We ran HSE06 with spin-orbit coupling where it matters, averaged at 300 K, over all directions on AgInSSe (Cc) (carriers: holes) and found that its average effective mass of holes with the HSE06 hybrid functional is 0.64 m_0.
We ran r2SCAN+DMFT at 600 K with a fixed double counting on MnOs (Pmma) and found that its DMFT-calculated visible light transmission (VLT) through a 10 nm metal layer is 8 %, its energy gap of the paramagnetic phase in the DMFT optical-response calculation is 0.0 eV, its DMFT optical conductivity integrated up to 0.5 eV, normalized to the band-structure value is 82 %, its α(5000 nm) from DMFT is 50.5 per μm, its DMFT reflectance at 5000 nm is 94 % and its solar absorptance αs of a planar surface (DMFT) is 30.5 %.
We ran Meep, on r2SCAN on MgNi2O5 (Cmcm) and found that its contrast for dense lines and spaces on the mask is 99.7 % and its mask's best-focus shift between two pitches is 10.2 nm.
We ran HSE06 on AlN2Sc (Pmc2_1) and found that its enthalpy of formation is -1.59 eV/atom.
We ran HSE06 on Ba3Fe3TaSi2O14 (P321) and found that its theoretical Eg is 4.11 eV.
When Rb2Te2 (P-62m) is calculated with r2SCAN+rVV10, the calculated density is 3.79 g cm⁻³, the energy above the convex hull of competing phases is 31 meV/atom and the atomization energy per atom is 2.67 eV/atom.
When wolframite-type O4ScTa is calculated with r2SCAN+rVV10, the enthalpy of formation is -3.54 eV/atom.
We ran r2SCAN on Tb4CoAg (F-43m) (remark: 4f moments left out) and found that its magnetization M is 0.00 Bohr magnetons per atom.
When C2CrSc (P6_3/mmc) is calculated with r2SCAN, the magnetization M is 0.00 Bohr magnetons per atom.
When GaO6Y3 (Cmc2_1) is calculated with TASK, the theoretical energy difference ΔEg between the smallest direct and fundamental band gaps in TASK is 0.12 eV.
We ran r2SCAN0 on AgCa3F20Hf3 (P6_3/m) and found that its average volume per atom is 15.0 Å^3/atom.
When Ti9O2N4 (P-3c1) is calculated with r2SCAN, the bulk modulus B is 231 GPa.